At the G0W0 from r²SCAN level, rhombohedral BiFeO3 (space group R3c) (start: r²SCAN) shows an E$_g$ (G0W0/r2SCAN) of 2.81 eV, a minimum spin-conserving direct band gap (r2SCAN+G0W0) of 2.90 eV, an exchange splitting of the conduction band minimum from G0W0 on top of r2SCAN of 0.00 eV and an energy separation between the spin-up and spin-down valence band maxima in single-shot GW starting from r2SCAN of 0.00 eV. At the G0W0 from r²SCAN level, SrV$_2$O$_5$ (space group Pmmn) (start: r²SCAN) shows an E$_g$ (G0W0/r2SCAN) of 2.55 eV, a minimum spin-conserving direct band gap (r2SCAN+G0W0) of 2.60 eV, an exchange splitting of the conduction band minimum from G0W0 on top of r2SCAN of 0.00 eV and an energy separation between the spin-up and spin-down valence band maxima in single-shot GW starting from r2SCAN of 0.00 eV. According to G0W0 from r²SCAN, MgMn$_2$Rh$_2$O$_8$ (space group Imm2) (start: r²SCAN) has an E$_g$ (G0W0/r2SCAN) of 2.03 eV, a minimum spin-conserving direct band gap (r2SCAN+G0W0) of 2.13 eV, an exchange splitting of the conduction band minimum from G0W0 on top of r2SCAN of 0.00 eV and an energy separation between the spin-up and spin-down valence band maxima in single-shot GW starting from r2SCAN of 0.00 eV. According to G0W0 from r²SCAN, SnVO$_4$ (space group Cmmm) (start: r²SCAN) has an E$_g$ (G0W0/r2SCAN) of 1.46 eV, a minimum spin-conserving direct band gap (r2SCAN+G0W0) of 1.57 eV, an exchange splitting of the conduction band minimum from G0W0 on top of r2SCAN of 0.64 eV and an energy separation between the spin-up and spin-down valence band maxima in single-shot GW starting from r2SCAN of 1.58 eV.